{"formula": "CaMg2Sb2", "sg": "P-3m1, No. 164", "case": "+2.4% uniaxial strain along [1-100]", "xc": "DFT-PBE", "average lateral strain [%]": -0.589}
{"formula": "h-BN", "case": "+1.5% uniaxial strain along [0001]", "xc": "rev-vdW-DF2", "average lateral strain [%]": 0.004}
{"formula": "MnVN2", "sg": "R-3m", "case": "-2% uniaxial strain along [11-20]", "xc": "DFT-PBE", "average lateral strain [%]": 0.511}
{"formula": "MnFe2Pt", "sg": "Pmm2", "case": "+3% uniaxial strain along [010]", "xc": "DFT-PBE", "average lateral strain [%]": -1.115}